DFT results

1. SrZrB2O6 (R-3): r²SCAN formation energy from the elements -3.2 eV atom⁻¹